First-principles data

PBEsol gives La2Br4ICl (space group Amm2, No. 38) (at 4 GPa) a lowest zone-center optical phonon frequency (negative if imaginary) of 61.47 cm-1, a mean electronic dielectric constant ε_∞ of 5.383 and a static refractive index n(0) averaged over directions of 2.320. r2SCAN predicts that intermetallic Au5ZnAl2 (space group Cmmm, No. 65) has a DOS within ~0.2 eV of E_F of 0.190 states/eV per atom. r2SCAN gives Fr5CuO2Se (space group P4/mmm, No. 123) (remark: doubtful) a direction-averaged hole mass m_h (harmonic mean) of 2.254 mₑ. r2SCAN+rVV10 gives Sr2CuO4 (strontium copper oxide) (space group I4/mmm, No. 139) a DOS within ~0.2 eV of E_F of 0.300 states/eV per atom. HSE12 predicts that Cd2Mg2SSe3 (space group P3m1, No. 156) has a volume of 26.6 A^3/atom. HSE06 gives Mg2NbPd3 (space group P4/mmm) a lowest zone-center optical phonon frequency (negative if imaginary) of 82.89 cm-1. HSE06 predicts that Ag2InGaF6 (silver indium gallium fluoride) (space group C2/m, No. 12) has a lowest zone-center optical phonon frequency (negative if imaginary) of -43.75 cm-1. PET-OMat-S (machine-learned potential) gives CuHg2AlSe4 (copper mercury aluminum selenide) (space group I-42m, No. 121) a single-crystal elastic constant C44 of 27.52 GPa, a Hill-averaged Poisson ratio of 0.331, a polycrystalline longitudinal sound velocity of 3.454 km/s, a polycrystalline transverse sound velocity of 1.735 km/s and a θ_D from elastic constants of 195.1 K. r2SCAN gives Mg4ZnCdO6 (magnesium zinc cadmium oxide) (space group C2/m, No. 12) a CBM effective mass of 0.31 mₑ. PET-OMat-S (machine-learned potential) gives Ge5Si3 (space group Cm, No. 8) (+1% biaxial strain in the (010) plane) a strain energy of 2.197 meV per atom and a direction-averaged in-plane stress σ_ip (positive for tension) of 1.563 GPa. HSEsol gives LuWO4 (lutetium tungsten oxide) (space group P2/c, No. 13) (at 10 GPa) a volume of 11.0 A^3/atom. r2SCAN predicts that Ga5Al2As4Sb3 (space group R3m) (-1.5% biaxial strain in the (10-10) plane) has a lowest zone-center optical phonon frequency (negative if imaginary) of 31.47 cm-1. LDA gives LiNbO2 (space group P63/mmc) a lowest zone-center optical phonon frequency (negative if imaginary) of 74.08 cm-1, a mean electronic dielectric constant ε_∞ of 8.525 and a static refractive index n(0) averaged over directions of 2.920. r2SCANh predicts that stannite CuZn2InS4 (+0.8% uniaxial strain along [110]) has a computed band gap of 1.89 eV. PBEsol predicts that YScIn2N4 (yttrium scandium indium nitride) (space group R3m, No. 160) has a ΔH_f of -0.91 eV per atom. PBEsol gives SrMgZnGa2 (space group I-4m2) a volume of 21.4 A^3/atom. HSE06 gives W2Mo2GeSi7 (space group P4mm, No. 99) a DOS within ~0.4 eV of E_F of 0.060 states/eV per atom. r2SCAN gives MgY3C (space group Pm-3m) a ΔH_f of -0.33 eV per atom. r2SCAN+D3(BJ) gives CsSrH2F (space group P4/mmm) (+3% biaxial strain in the (001) plane) (remark: without LO-TO splitting) a highest phonon wavenumber at q = 0 (without LO–TO splitting) of 949 cm-1. PBEsol predicts that Zr4C2SbP (space group P-6m2, No. 187) (remark: without LO-TO splitting) has a highest phonon wavenumber at q = 0 (without LO–TO splitting) of 529 cm-1. r2SCAN+rVV10+SOC predicts that MoVS4 (space group P-6m2) has a net magnetic moment μ of 0.16 Bohr magnetons per atom. HSE06 predicts that K2AuBrCl3 (space group Amm2, No. 38) (remark: doubtful: a missing or small moment may come from starting with too little spin, or none) has a computed band gap of 0.00 eV. PET-OMat-S (machine-learned potential) predicts that intermetallic MoW5 (space group C2/m, No. 12) has a volume of 16.1 A^3/atom. HSE06+D3(BJ) predicts that TiNbSe4 (titanium niobium selenide) (space group P-3m1, No. 164) (remark: without LO-TO splitting) has a highest phonon wavenumber at q = 0 (without LO–TO splitting) of 359 cm-1.